DFT results

We ran MACE-MPA-0 (machine-learned potential) on Mg2ZnHgSeTe3 [Aem2, no. 39] and found that its G_VRH is 14.78 GPa, its polycrystalline Young's modulus (Hill) is 39.21 GPa, its maximum zone-centre vibrational frequency of the computational cell is 248.8 1/cm, its formation energy referenced to the Pmm2 phases of Mg2Hg2SeTe3 and Mg2Zn2SeTe3 is -1.109 meV per atom, its ν_VRH is 0.326 and its polycrystalline longitudinal elastic wave velocity v_l is 3.386 km/s. When a free-standing 2D crystal of SnSTe [P3m1, no. 156] (2 layers) is calculated with r2SCAN, the average DOS within approximately ±0.2 eV of the Fermi level is 0.254 states/eV per atom. When ordered Hf0.75Zr0.25O2 [I-42m, no. 121] is calculated with PBEsol, the ρ_calc is 9.504 g/cc, the mean NN distance is 2.063 Å, the unit-cell parameter a is 5.051 Å, the c-axis lattice parameter is 10.34 Å, the mean nearest-neighbour (NN) distance of zirconium for a coordination number of 4 is 2.071 Å and the mean nearest-neighbour (NN) distance of hafnium for a coordination number of 4 is 2.062 Å. When the (0 1 0) facet of ordered Sc0.6Al0.4N [Immm, no. 71] (4.4 Å film) is calculated with PBE, the surface energy σ is 0.93 J/m^2. We ran PBEsol on a free-standing 2D crystal of HfSSe [P3m1, no. 156] (4 layers) and found that its electron affinity χ is 5.18 eV. When a neutral N vacancy in TaNbCN [Pmm2] (32-atom cell) is calculated with r2SCAN, the mean radial shift ⟨Δr⟩ of the defect's first neighbours (negative if inward) is 0.034 Å and the maximum atomic displacement in the host lattice is 0.040 Å. We ran PBE+D3(BJ) on a free-standing 2D crystal of In3Se2S [Cm, no. 8] (1 layer) (remark: doubtful) and found that its hole conductivity effective mass (directional harmonic mean) is 4.103 m_0. When Ni substituting for Co in RhCoAl2 [P4/mmm] (25% Ni) is calculated with PBE, the unit-cell parameter a is 2.953 Å, the c-axis lattice parameter is 5.809 Å, the average distance from the dopant site to its 8 nearest neighbors is 2.515 Å and the relative variation of the volume per atom is 0.560 %. When a sheet of GeC [P63/mmc] (2 layers) is calculated with rev-vdW-DF2, the energy of cleavage is 0.32 J/m^2. When an O-on-N substitution (ON) in strontium nitride bromide [R-3m, no. 166] (1 in 7) is calculated with PBEsol+D3(BJ) (remark: doubtful), the total spin moment per cell is 0.000 μ_B and the largest single-site spin moment (m_max) is 0.000 μ_B. When GeS2 [Ibam] is calculated with B3LYP, the computed band gap E_g is 3.17 eV. Measurements on GeS2 (amorphous) find an optical gap of 3.2 eV (298 K, approximate). When a free-standing 2D crystal of indium sulfide is calculated with HSE06, the electron affinity χ is 5.62 eV. When the (10-10) facet of sederholmite (nickel selenide) (9.4 Å film) is calculated with LDA, the surface energy σ is 0.76 J/m^2. We ran r2SCAN on Se substituting for N (site 3 of 5) in Ga6N5P [Cm] (1 in 10) and found that its ΔE_sub is 2.34 eV. When the (11-20) facet of TaWC [P3m1, no. 156] (9.2 Å film) is calculated with PBEsol, the computed band gap E_g is 0.00 eV. When TiHfNbC3 [P3m1, no. 156] is calculated with PBEsol, the formation energy from the elements is -0.86 eV atom⁻¹. We ran r²SCAN+rVV10 on a free-standing 2D crystal of GaAsP2Se6 [R3, no. 146] (2 layers) and found that its computed minimum vertical band gap is 1.146 eV. When the (0 0 1) facet of AuBe [P213, no. 198] (7.0 Å film) is calculated with PET-OMAD-S (machine-learned potential), the surface energy σ is 1.28 J/m^2. We ran PBE on a Sb-on-Mo substitution (SbMo) in molybdenum monocarbide [P63/mmc, no. 194] (1 in 18) (remark: doubtful: it includes the strain energy of another functional's geometry) and found that its ΔE_sub is 5.53 eV. When an As-on-Sb substitution (AsSb) (site 4 of 8) in ordered In0.375Al0.625Sb [Pm, no. 6] (1 in 16) is calculated with PBE (remark: doubtful), the ΔE_sub is -0.20 eV. When the (100) surface of In3Al2As2Sb3 [Imm2] (8.9 Å film) is calculated with r2SCAN, the IP is 4.96 eV. When a Sn-on-As substitution (SnAs) (site 1 of 2) in ordered Cu2Sb0.25As0.75 [Amm2, no. 38] (1 in 6) is calculated with r2SCAN (remark: doubtful: it includes the strain energy of another functional's geometry), the ΔE_sub is 0.19 eV. When a sheet of Sc4Se3Te3 [P2/m] (2 layers) is calculated with PBE+D3(BJ), the mean NN distance is 2.706 Å, the z_max − z_min of the atomic positions is 16.42 Å and the average interlayer distance d is 9.630 Å. When rhombohedral perovskite potassium niobate is calculated with PBE0@PBE, the computed largest energy gap near the Fermi level is 4.963 eV and the computed electronic gap between occupied and empty levels is 4.963 eV. When a free-standing 2D crystal of scacchite (manganese(II) chloride) [R-3m, no. 166] (1 layer) is calculated with HSEsol (remark: not the ground state), the computed band gap E_g is 4.49 eV. We ran WC on the (0 0 1) facet of Ni3Al4 [C2/m, no. 12] (13.7 Å film) and found that its computed band gap E_g is 0.00 eV. When the (001) surface of rock-salt TlBr [Fm-3m] (6.8 Å film) is calculated with PBE+rVV10L, the IP is 5.51 eV. We ran revPBE+D3(BJ) on the (1 1 0) facet of KNaGeF6 [F-43m, no. 216] (5.9 Å film) (remark: doubtful: it includes the strain energy of another functional's geometry) and found that its surface energy σ is 0.44 J/m^2. We ran PBEsol on Ge4Si3C [Cm, no. 8] and found that its unit-cell parameter a is 13.82 Å, its cell parameter along the b axis is 3.761 Å, its c-axis lattice parameter is 6.455 Å, its ρ_calc is 4.299 g/cc, its mean NN distance is 2.181 Å and its β (conventional cell) is 117.1 °. When the (0 1 0) facet of TiPdSi2 [P21/m, no. 11] (3.5 Å film) is calculated with vdW-DF-cx, the average DOS within approximately ±0.2 eV of the Fermi level is 0.748 states/eV per atom. When the (0 0 1) facet of Ag2Cd [Immm, no. 71] (4.5 Å film) is calculated with PBE, the workfunction is 4.15 eV. We ran PET-MAD-S 1.6 (machine-learned potential) on the (010) surface of Ta3NbC4 [C2/m] (4.7 Å film) and found that its surface energy σ is 3.77 J/m^2.